Computed values

HSE06 predicts that a magnesium-for-niobium substitution (Mg_Nb) in niobium subcarbide (Nb₂C) [P-3m1] (site fraction 1/18) has a DOS near EF (about ±0.4 eV) of 0.295 states/eV per atom.

LDA gives a neutral Bi vacancy in TiBiSe2 [P-6m2] (36-atom cell) a DOS near EF (about ±0.4 eV) of 0.665 states/eV per atom, an electron spin polarization in an energy window around EF of 5.13 % and a maximum site-projected spin moment of 0.388 μ_B.

r²SCAN+rVV10 predicts that Ag substituting for Ni in MgNi2Sb [Fm-3m] (1 in 16) has a DOS near EF (about ±0.4 eV) of 0.421 states/eV per atom.

HSE06 gives a neutral Si vacancy (next to 6 Ti and 3 Zr) in ZrTiSi [P31m] (27-atom cell) a DOS near EF (about ±0.4 eV) of 0.497 states/eV per atom.

r²SCAN+D3(BJ)-ATM predicts that Ge₃I₅La₆ [P-1] has a DOS near EF (about ±0.4 eV) of 0.247 states/eV per atom.

PBEsol gives Ge₂NbTiY₂ [P-4m2] a DOS near EF (about ±0.4 eV) of 0.855 states/eV per atom.

r2SCAN gives YRh3P [I4mm] (remark: doubtful: the average over energy may be far from the value at the Fermi level itself, and can even change the other way) a DOS near EF (about ±0.4 eV) of 0.573 states/eV per atom.

EV93 gives a lithium-for-aluminum substitution (Li_Al) in D03 triiron aluminide (site fraction 1/8) a DOS near EF (about ±0.4 eV) of 0.856 states/eV per atom, an electron spin polarization in an energy window around EF of -42.83 %, a total magnetization of the cell of 50.16 μ_B and a maximum site-projected spin moment of 2.388 μ_B.